| formula | space group | case | method | remark | result |
|---|---|---|---|---|---|
| C54-TiSi$_2$(111) surface step SiH$_3$CH$_3$(a) → SiH$_2$CH$_3$(a) + H(a) (Si-terminated, 1.7 C$_6$H$_6$/nm² preadsorbed) | - | simulation cell of 1.82 nm² in the surface plane | r2SCAN+rVV10//rev-vdW-DF2 | the same calculation in rev-vdW-DF2 missed its lab check on clean surfaces' barriers; it binds differently on the clean surface; the clean surface's cell may differ in width; the clean surface's value is doubtful | coverage-induced shift of the transition-state energy from its clean-surface value, both relative to the gas phase 0.02 eV |
| amorphous InGaZnO4 of low density (5.24 g/cm³) | - | Zn atom (neighbours O at 1.99, 2.00 and 2.03 Å; H at 1.73 Å; nearest metal Zn at 2.73 Å; 1.73 Å from the defect) at an O vacancy with one H 2.3 Å away (charge +1; as H on metal; the missing O was bonded to 1 In, 1 Ga and 1 Zn; the metals nearest to the vacant site are In at 2.1 Å, Zn at 2.4 Å, Ga at 3.3 Å, In at 3.5 Å and Zn at 3.7 Å) | LAK on r2SCAN geometries | such values missed their lab check; a learned potential made the glass; includes a lasting rearrangement of the glass | zinc-67 quadrupolar coupling C_Q 14.3 MHz; η (EFG) 0.86 |
| gaseous RhCp(vtms)(CO) | - | name: carbonyl(cyclopentadienyl)(vinyltrimethylsilane)rhodium | ωB97M-V//ωB97X-D3(BJ) | - | energy of the optimised cation relative to the vertically ionised molecule -0.63 eV |
| low quartz (O$_2$Si) | - | S–Zr defect pair (S$_{\mathrm{O}}$–Zr$_{\mathrm{Si}}$), minimum-energy configuration at every charge state | r2SCAN | not checked against measurements | (+/0) level relative to the valence band maximum 1.44 eV; linear pressure coefficient of ε(+1/0) − E$_{VBM}$ 90 meV/GPa; pressure coefficient of E$_C$ − ε(+1/0) 3 meV/GPa |
| the reaction CH3OH* → CH3O* + H* on Mo(321) precovered with 2.7 CH2CHCH2 per nm² | - | 1.11 nm² cell | harmonic transition-state theory on RPBE//rev-vdW-DF2 | the reactant is unbound in this method, so this means little | log10 k$_{fwd}$ (s⁻¹) at 200 °C 13.0; log10 k$_{fwd}$ (s⁻¹) at 300 °C 13.1; log10 k$_{fwd}$ (s⁻¹) at 400 °C 13.1 |
| Hf(CH3O)(MeCp)2 adsorbed on Hf/N-terminated HfN(100) | - | - | rev-vdW-DF2 | - | smallest bond length between Hf of the adsorbate and N of the surface 2.39 Å; shortest bond from adsorbate Hf to surface Hf 3.36 Å; smallest bond length between C of the adsorbate and Hf of the surface 2.60 Å; smallest bond length between H of the adsorbate and Hf of the surface 2.23 Å; smallest bond length between O of the adsorbate and Hf of the surface 2.12 Å; maximum Hf-C bond length within the adsorbate 2.68 Å |
| the gas-phase ligand exchange TaHI4 + SiH4 → TaH2I3 + SiH3I | - | - | r2SCAN-D4//ωB97X-D3(BJ) | not checked against measurements | H(products) − H(reactants) at 298 K 59.3 kJ/mol |
| amorphous In-Ga oxide (In:Ga = 1:1) | - | In atom (bonded to 5 O at 2.09 to 2.19 Å), defect-free, quenched sample 7 | LAK on r2SCAN geometries | such values missed their lab check, which had only other elements; a learned potential made the glass | ¹¹⁵In quadrupolar coupling constant C_Q 236 MHz |
| Si(100)-2×1 surface saturated with H–Si–Si–NH$_2$ dimers, all oriented the same way within a row | - | F atom (bonded to Si of the surface; one of 2 alike) of reacted XeF2 (split into Xe (with no bond to the surface) and 2 × F (on Si)), adsorption density 0.85 nm⁻² | r2SCAN on r2SCAN+rVV10 geometries | other products may be lower | ground-state QTAIM charge of F -0.86 e; Bader charge of F with the core hole (hole charge included) -0.05 e; Bader electrons gained by the adsorbate upon core-hole creation (overestimates the charge transfer) 0.20 |
| amorphous indium gallium zinc oxide with an atomic ratio of In:Ga:Zn = 5:1:6 | - | O atom (bonded to 3 In and 1 Zn; 3.37 Å from the defect) at interstitial H (charge -1; as a hydroxyl; nearest metals Zn at 2.3 Å, Zn at 2.6 Å, In at 2.7 Å, In at 2.9 Å and In at 2.9 Å) | r2SCAN | such values missed their lab check; a learned potential made the glass; it may ionize in a larger cell; metals trap two of the electrons, and in HSE06 such forms are almost never as stable as charge +1; includes a lasting rearrangement of the glass | electric quadrupole coupling constant C_Q of the O-17 nucleus 3.17 MHz; η (EFG) 0.70 |
| Σ3 (112)[1$\bar{1}$0] symmetric tilt grain-boundary diffusion of the substitutional Nb–vacancy pair, vacancy on Al sites, in CsCl-type IrAl | - | - | r2SCAN | not checked against measurements | E$_m$ along [11$\bar{1}$] 3.99 eV |
| amorphous Si$_3$N$_4$ bearing NH$_2$ and NH, reconstructed and then loaded with 6.9 HF per square nanometre | - | recoil ejection of SiF2 from the surface, SiF$_2$ with 2 Si-N bonds to the surface given 14.59 eV of translational energy straight out along the normal, its Si starting 3.41 Å under the highest atom, single run in a 1.16 nm² cell at 0 K | r2SCAN molecular dynamics | a learned potential made the glass | outgoing polar angle θ$_{out}$ of SiF$_3$ at the point of escape 25 degrees; in-plane translational energy of SiF$_3$ on leaving the surface 0.11 eV; rovibrational kinetic energy of SiF$_3$ as it clears the surface 0.44 eV; kinetic energy in the slab upon escape of the SiF$_3$ species 3.07 eV; maximum slab-atom displacement d$_{max}$ as the SiF$_3$ clears the surface 2.14 Å |
| Al$_3$InP$_4$ | P$\bar{4}$3m, no. 215 | Ta interstitial (Ta$_{\mathrm{i}}$), chemically ordered alloy | HSE06 | a lower state may be missing; spin-orbit coupling matters here, and is left out; less sure for a partly filled d or f shell; the host's gap may be too narrow; this method missed its lab check | (2+/+) level relative to the valence band maximum 1.27 eV; (2+/+) level's depth below the conduction band minimum 1.13 eV; (+/0) level relative to the valence band maximum 1.82 eV; (+/0) level's depth below the conduction band minimum 0.58 eV |
| oxygen-vacancy–nitrogen complex near the interface of an amorphous HfO$_2$ film on amorphous SiO$_2$ | - | a-HfO$_2$ side of interface 1, d = 5.5 Å | r2SCAN | one site in one model; a lower structure may be missing; not checked against measurements | passivation reaction energy referenced to N$_2$ molecules, with the Fermi level at mid-gap of amorphous HfO$_2$ (negative = exothermic) 0.23 eV; energy change on passivation from NH$_3$, evolving 3/2 H$_2$, with the Fermi level at midgap of amorphous HfO$_2$ (exothermic < 0) 1.22 eV |
| 4H-SiC | P63mc | Zn on Si's site, 4H polytype, hexagonal (h) Si site, charge -1, 1 unpaired electron, no free-carrier scattering, 1e20 defects/cm³, averaged over directions | PBEsol (partly with r2SCAN force constants) + T-matrix and Boltzmann transport | the same calculation in r2SCAN missed its lab check on dopants that give free carriers; the defect's scattering is probably a little low; leaves out scattering by the defect's spin or reorientation; rough, as its electronic state depends on the k-points; sensitive to a small gap between the defect's levels | lattice contribution to thermal conductivity at 300 K including boundary scattering with L$_b$ = 20 nm 23.5 W/m-K; lattice contribution to thermal conductivity at 300 K including boundary scattering with L$_b$ = 100 nm 47.2 W/m-K; lattice contribution to thermal conductivity at 300 K including boundary scattering with L$_b$ = 1000 nm 80.5 W/m-K |
| bare Ru(0001) surface | - | band of the antisymmetric Ru-O stretch of O bonded to three Ru (3 modes per cell) at the reacting site after the step RuO4 → RuO3* + O*, lateral cell size 1.0 nm² | rev-vdW-DF2 | not checked against measurements; the product may have lower forms | integrated IR absorption intensity per cell, polarised along the surface normal 0.4 km/mol |
| pristine Cu(111) | - | O atom (bonded to C and Ti; one of 2 alike) of intact adsorbed Ti(OMe)4, adsorption density 1.14 nm⁻² | r2SCAN on r2SCAN+rVV10 geometries | the hole is probably overscreened in this small cell; a charge-transfer final state, so the main line may lie higher | Bader charge of O with the core hole (hole charge included) -0.69 e; Bader electrons gained by the adsorbate upon core-hole creation (overestimates the charge transfer) 0.68 |
| amorphous Ga-Zn oxide (Ga:Zn = 5:1) | - | Ga atom (neighbours O at 1.78, 1.79 and 1.83 Å; H at 1.70 Å; nearest metal Ga at 2.90 Å; 1.7 Å from the defect) at an O vacancy holding one H (charge +1; as H on metal; the missing O was bonded to 2 Ga and 1 Zn; nearest metals Ga at 2.0 Å, Ga at 2.0 Å, Zn at 2.6 Å, Ga at 3.1 Å and Ga at 3.3 Å) | r2SCAN | not checked against measurements; a learned potential made the glass; without the cell's charged background, about 0.2 eV higher per unit of positive charge; with the core hole its sign may differ | initial-state chemical shift of the Ga 1s binding energy from its mean in the defect-free film 0.36 eV; Ga 1s binding energy shift in the initial-state approximation, relative to the same atom without the defect 0.70 eV |
| amorphous Ga-Zn oxide (Ga:Zn = 2:1) | - | O atom (bonded to 2 Ga and 1 Zn; 3.57 Å from the defect) at interstitial H (charge +1; as a hydroxyl; nearest metals Ga at 2.3 Å, Ga at 2.4 Å, Ga at 2.6 Å, Ga at 3.3 Å and Ga at 3.3 Å) | r2SCAN | such values missed their lab check; a learned potential made the glass | electric quadrupole coupling constant C_Q of the O-17 nucleus 5.13 MHz; η (EFG) 0.38 |
| SiO$_2$/Si(110) stack | - | Si atom (bonded to 4 Si at 2.34 to 2.35 Å; 2.6 Å from the defect's centre; 8.7 Å into the Si from the interface) at interstitial H (charge -1; 8.4 Å into the Si from the interface) in a stack | PBEsol ΔSCF on HSE06 geometries | atoms' shifts narrowly missed their lab check; one small model of the interface; the frozen core made Si's shifts 12% too large in test molecules | Si 2p binding energy minus its mean over interior atoms of the silicon without the defect -0.45 eV; Si 2p initial-state shift with respect to the average binding energy in the interior of the silicon without the defect -0.42 eV; screening contribution to the Si 2p binding-energy shift with respect to the average inside the silicon without the defect -0.03 eV |
| BN | F$\bar{4}$3m, no. 216 | Be–vacancy defect pair (Be$_{\mathrm{B}}$–V$_{\mathrm{N}}$), charge +1, spin 1/2, about C3v symmetry, nucleus: B with 4 N at 1.55 to 1.61 Å, 2.4 Å from the atom with the most spin, mean of 3 alike | HSE06 | - | e²qQ/h for ¹¹B 0.71 MHz; quadrupole asymmetry parameter 0.19; spin-up minus spin-down electron count in the atom's Voronoi cell 0.006 electrons; spin-up minus spin-down s occupation in the atom's PAW sphere 0.001 electrons; p-orbital spin population in the atom's PAW sphere 0.003 electrons |
| N on C's site with added H near the interface of nitrided SiO2 on the polar faces of 4H-SiC | - | nitrided SiO$_2$/4H-SiC interface 1 (Si face, (0001)), 6.4 Å into the 4H-SiC | HSE06 | one site in one model; shallow levels aren't counted; its depth differs with its charge | favored charge state with the Fermi energy at the 4H-SiC VBM 2 e; most stable charge state when E$_F$ lies at the CBM of 4H-SiC 0.00 e |
| Si$_{0.5}$Ge$_{0.5}$(100)-(2×1) fully H-terminated on the dimers, with 4.9 Cl per nm² on former H sites | - | recoil ejection of GeCl from the surface, GeCl kicked as a whole normal to and out of the surface, 2 Ge-Ge and 1 Ge-Si bonds to the surface, Ge lying 2.06 Å below the top atom, 1.22 nm² lateral cell, 0 K | r2SCAN | Bader's method divides the host's own bonds unreliably | q$_{Bader}$ of the kicked Ge (before the kick) 0.39 e; mean Bader charge on the bonded Ge neighbors before the kick -0.20 e; mean Bader charge on the bonded Si neighbors before the kick 0.85 e |
| amorphous In-Ga-Zn oxide (In:Ga:Zn = 1:4:1) | - | O atom (of those within 4 Å) whose 1s level changes most at an O vacancy holding one H (charge +1) | LAK ΔSCF on r2SCAN geometries | not checked against measurements; a learned potential made the glass; without the cell's charged background, about 0.2 eV higher per unit of positive charge; some sites include a lasting rearrangement of the glass | avg. ΔBE(O 1s) (24 sites, vs. mean O BE of the defect-free film) 0.38 eV; lowest of 24 site-resolved oxygen 1s binding-energy shifts, with the oxygen mean in the defect-free film taken as zero -0.55 eV; shift in O 1s core-electron binding energy (ΔCEBE) from the O average of the film without defects, maximum of 24 sites 1.04 eV; O 1s core-level shift (CLS) from the mean O 1s binding energy of the defect-free film, averaged over the 3 sites with 2 Ga and 1 Zn nearest neighbours -0.13 eV; mean O 1s core-level binding-energy shift over the 9 sites bonded to 3 Ga (relative to the O mean in the defect-free film) 0.57 eV |
| clean hexagonal La$_2$O$_3$(0001) | - | surface O atom (bonded to 2 La, and to Mo of the adsorbate; 1.0 Å above the adsorbate-free surface's top heavy atom) beside intact adsorbed MoF6, adsorption density 0.83 nm⁻² | PBEsol ΔSCF on r2SCAN+rVV10 geometries | its lab check passed, but had no case like this; partly dissociated, with a bond stretched by over 18%; at best metastable, as a reacted form is lower; a bond of the surface opens; a little less sure, as it converged slowly | O 1s binding energy (referenced to the vacuum level of the adsorbate-free surface, calibrated to one measured line) 536.11 eV |
| Ga-Zn-O in the amorphous phase (Ga:Zn at. ratio 1:5) | - | Ga atom (bonded to 4 O; to 5 O without the defect; 2.44 Å from the defect) at an O vacancy holding one H (charge +1; as H on metal; the missing O was bonded to 1 Ga and 2 Zn; nearest metals Zn at 1.7 Å, Zn at 1.9 Å, Ga at 2.4 Å, Zn at 2.8 Å and Zn at 2.8 Å) | LAK on r2SCAN geometries | such values missed their lab check; a learned potential made the glass | NQCC C_Q for Ga-71 18.3 MHz |
| interstitial H in amorphous Ga2O3 | - | 180-atom sample no. 3, Fermi level at the conduction band minimum, against ½H2 | HISS | a learned potential made the glass; not checked against measurements | formation energy E^f[X^q] of the lowest-energy site, q = +1 -0.02 eV |
| the reaction Al(Me-amd)I2* → Al(Me-amd)I* + I* on Al/Cu-terminated η2-CuAl(001) (axes b < c < a) | - | Me-amd: N,N'-dimethylacetamidinate | harmonic transition-state theory on optB88-vdW//rev-vdW-DF2 | the same calculation in rev-vdW-DF2 missed its lab check on barriers | log10 k$_{fwd}$ (s⁻¹) at 200 °C 11.0; log10 k$_{fwd}$ (s⁻¹) at 300 °C 11.2; log10 k$_{fwd}$ (s⁻¹) at 400 °C 11.4; log10 of the backward rate constant in site⁻¹ s⁻¹ at 300 °C and unit coverages 9.0; log10 of the reaction probability per gas-surface collision at 300 °C 0.0 |
| B1 MgO | - | Ga–H defect pair (Ga$_{\mathrm{Mg}}$–H$_{\mathrm{i}}$), in the q = -2 charge state | r2SCAN | such values missed their lab check, which had only other elements; the frozen core may make Mg's shifts 10 to 20% too large | ΔE$_B$(Mg 2p) relative to the perfect crystal (initial state, mean of 3 atoms 2.2 Å from the defect centre) -0.53 eV; ΔE$_B$(Mg 2p) relative to the perfect crystal (initial state, mean of 4 atoms 3.1 Å from the defect centre) -0.83 eV; Mg 2p XPS binding energy shift from the pristine host (initial-state approximation, one atom 4.9 Å away from the defect center) -1.04 eV |
| Al$_2$MgO$_4$ | Fd$\bar{3}$m, no. 227 | spinel, shear system (111)[1$\bar{1}$0], other stress components relaxed | RPBE | - | true shear stress at a shear strain of 21% 10.5 GPa; true shear stress at a shear strain of 24.5% 11.3 GPa |
| gas-phase dissociative ionization e⁻ + SiF2(SMe) → SiF2 + SMe⁺ (rearranged) + 2 e⁻ | - | - | PBE0-D3(BJ)//ωB97X-D3(BJ) | not checked against measurements | thermodynamic threshold energy at 0 K 9.81 eV |
| pristine Cu$_2$O(111) | - | surface Cu atom (bonded to O, and to N of the adsorbate; 0.6 Å below the adsorbate-free surface's top heavy atom) beside intact adsorbed aniline, adsorption density 0.81 nm⁻² | PBEsol ΔSCF on r2SCAN+rVV10 geometries | its lab check passed, but had no case like this; another termination may be more stable; the surface is metastable, as it has a lower form; includes a rearrangement of the slab; its calibration, in a metal, may not carry over; less sure for a transition metal in a compound | Cu 2p3/2 binding energy (referenced to the vacuum level of the adsorbate-free surface, calibrated to one measured line) 937.84 eV |